With r²SCAN, we obtain for tetragonal Y$_{2}$CoCuC in P4/mmm an unscreened plasma energy of the conduction electrons of 3.14 eV, a minimum unscreened plasma energy over polarizations of 3.00 eV, a lowest plasmon excitation energy of 13.53 eV, a solar absorptivity of the opaque material of 49 %, a visible transmittance T$_{vis}$ at a film thickness of 10 nm of 31 % and a width of the photon-energy range with hyperbolic dispersion of 0.00 eV.
With r²SCAN, we obtain for TaNbIr6 in P4/mmm a density of states at the Fermi energy of 0.28 per eV per atom.
With r²SCAN, we obtain for the 193Ir Mössbauer resonance in tetragonal ZrRhIr$_{2}$ in P4/mmm an isomeric shift of iridium referred to Ir metal of 0.82 mm/s.
Calculations on tetragonal ThCo$_{2}$Ge$_{2}$ in I4/mmm with r²SCAN yield a mean Bader charge on thorium atoms of 1.81 e, a mean Bader charge on cobalt atoms of -0.34 e and a mean Bader charge on germanium atoms of -0.57 e.